First-principles data

lithium platinum telluride (Li2PtTe) [P6_3/mmc, no. 194]; r²SCAN+rVV10; net magnetic moment 0.00 μB/atom
intermetallic Nb6HgIn [Pm-3, no. 200]; DFT (PBEsol); net magnetic moment 0.00 μB/atom
cesium sodium palladium carbide (CsNaPdC2) [Pmm2, no. 25]; r2SCAN meta-GGA; net magnetic moment 0.00 μB/atom
ZrTaCN [P4/mmm]; r2SCAN meta-GGA; net magnetic moment 0.00 μB/atom
Heusler Pd2ZrAl; r²SCAN+rVV10; net magnetic moment 0.00 μB/atom
rubidium selenide (Rb2Se5) [C2/m, no. 12]; r²SCAN+rVV10; net magnetic moment 0.00 μB/atom
potassium platinum scandium telluride (KPtScTe4) [P3m1, no. 156]; rev-vdW-DF2; net magnetic moment 0.00 μB/atom
AgHg2SbI2 [I-42d]; r2SCAN meta-GGA; net magnetic moment 0.00 μB/atom
Cs2HgBr4 [Pnma]; r²SCAN+rVV10; net magnetic moment 0.00 μB/atom
LiSrWN3 [Pna21]; r2SCAN meta-GGA; net magnetic moment 0.00 μB/atom
cesium aluminum titanium oxide (CsAlTiO4) [Pna2_1, no. 33]; r2SCAN meta-GGA; net magnetic moment 0.00 μB/atom
CaGa2N2 [P63/mmc]; HSE06 hybrid DFT; net magnetic moment 0.00 μB/atom
Na3V5O14 [P31m]; r2SCAN meta-GGA; net magnetic moment 0.00 μB/atom
K2AgSbS3 [P2_13, no. 198]; r2SCAN meta-GGA; net magnetic moment 0.00 μB/atom
Ba2Ag3Ge5 [Ibam]; r2SCAN meta-GGA; net magnetic moment 0.00 μB/atom
zirconium sulfide (ZrS3) [P2_1/m, no. 11]; HSE06+D3; net magnetic moment 0.00 μB/atom
rhodium bismuth arsenide (Rh6Bi2As3) [P-6m2, no. 187]; DFT (PBE); net magnetic moment 0.00 μB/atom
NaBa3S3Cl [R3m, no. 160]; r2SCAN meta-GGA; net magnetic moment 0.00 μB/atom
V4SiSb2 [I4/mcm, no. 140]; r²SCAN+rVV10; net magnetic moment 0.00 μB/atom
intermetallic Zr3Fe8In [P-4m2, no. 115]; r2SCAN meta-GGA; net magnetic moment 1.27 μB/atom
intermetallic Mo2MnRh3 [P4/mmm, no. 123]; r2SCAN meta-GGA; net magnetic moment 0.00 μB/atom
rubidium sodium oxide (RbNaO) [P4/nmm, no. 129]; r²SCAN+rVV10; net magnetic moment 0.00 μB/atom
thallium tin selenide (Tl4SnSe3) [I4/mcm, no. 140]; r²SCAN+rVV10; net magnetic moment 0.00 μB/atom
sodium copper phosphide (NaCu4P2) [R-3m, no. 166]; r²SCAN+rVV10; net magnetic moment 0.00 μB/atom
spinel HgCr2O4; r²SCAN+U; net magnetic moment 0.86 μB/atom
aluminum niobium vanadium oxide (AlNbV2O9) [C2/m, no. 12]; r2SCAN meta-GGA; net magnetic moment 0.00 μB/atom
calcium zinc bromide (Ca2Zn2Br) [R-3m, no. 166]; r²SCAN+rVV10; net magnetic moment 0.00 μB/atom
BiSBr [P3m1, no. 156]; r²SCAN+D4; net magnetic moment 0.00 μB/atom
TiMo2AlC2 [P63/mmc]; DFT (PBEsol); net magnetic moment 0.00 μB/atom
rubidium cadmium hafnium fluoride (RbCdHfF7) [Cmcm, no. 63]; r2SCAN meta-GGA; net magnetic moment 0.00 μB/atom
PtTeSe [P3m1, no. 156]; r²SCAN+D4; net magnetic moment 0.00 μB/atom
Sc2(CO3)F4 [Amm2]; HSE06 hybrid DFT; net magnetic moment 0.00 μB/atom